Calculated properties

rearranged form of bare β-Si3N4(0001), one impact of a neutral 5 eV O atom, incident along the normal, on a line that passes 1.78 Å from N 0.8 Å below the top and 0.46 Å from Si 1.9 Å below the top, slab at 0 K, at the moment of the greatest force on the projectile by r²SCAN molecular dynamics (remark: the total energy wasn't well conserved; one trajectory, not a mean) → E_kin of the projectile 0.22 eV